According to r2SCAN+SOC, a (101)-oriented La2SbO2 surface (I4/mmm, no. 139) (3.8 Å film) (remark: doubtful: the cells may differ in a second way, such as a distortion that only some of them made, so their differences needn't come from the stated change) has a work function of 3.30 eV.
According to r2SCAN+rVV10, a (100)-oriented CaCoNiSi2 surface (I-4m2, no. 119) (5.8 Å film) has a work function of 4.04 eV.
According to HSE06, the (100) surface of SrMgTiPt2 (I-4m2) (8.5 Å film) has a work function of 3.27 eV.
According to BEEF-vdW, a (110)-oriented Sc3Ir2Cu surface (P4/mmm, no. 123) (8.9 Å film) has a work function of 4.01 eV.